- one Cr adatom at the triangular-microfaceted B step of the Pd(111) surface: DFT (PBEsol) (remark: the same calculation in r2SCAN+rVV10 missed its lab check on barriers; the adatom is metastable, as it's lower once it enters or rearranges the surface) hopping barrier on the upper terrace 0.080 eV, hopping barrier along the step's foot 0.359 eV, barrier for descending the step by a hop, from its upper edge 0.705 eV, Ehrlich-Schwoebel barrier by a hop (descent saddle less terrace saddle) 0.657 eV, barrier for descending the step by exchange, from its upper edge 0.136 eV, Ehrlich-Schwoebel barrier by exchange (descent saddle less terrace saddle) 0.088 eV
- isolated Pd adatom at the A-type step (square microfacet) of Cu(111): DFT (PBEsol) (remark: the same calculation in r2SCAN+rVV10 missed its lab check on barriers) hopping barrier on the upper terrace 0.062 eV, hopping barrier along the step's foot 0.399 eV, barrier for descending the step by a hop, from its upper edge 0.844 eV, Ehrlich-Schwoebel barrier by a hop (descent saddle less terrace saddle) 0.749 eV, barrier for descending the step by exchange, from its upper edge 0.282 eV, Ehrlich-Schwoebel barrier by exchange (descent saddle less terrace saddle) 0.187 eV
- one Bi adatom at the triangular-microfaceted B step of the Ag(111) surface: r2SCAN+rVV10 (remark: this method missed its lab check on barriers) hopping barrier on the upper terrace 0.029 eV, hopping barrier along the step's foot 0.386 eV, barrier for descending the step by a hop, from its upper edge 0.647 eV, Ehrlich-Schwoebel barrier by a hop (descent saddle less terrace saddle) 0.617 eV, barrier for descending the step by exchange, from its upper edge 0.007 eV, Ehrlich-Schwoebel barrier by exchange (descent saddle less terrace saddle) -0.023 eV
- one Au adatom at the triangular-microfaceted B step of the Os(0001) surface: RPBE (remark: the same calculation in r2SCAN+rVV10 missed its lab check on barriers) hopping barrier on the upper terrace 0.116 eV, hopping barrier along the step's foot 0.337 eV, barrier for descending the step by a hop, from its upper edge 0.307 eV, Ehrlich-Schwoebel barrier by a hop (descent saddle less terrace saddle) 0.013 eV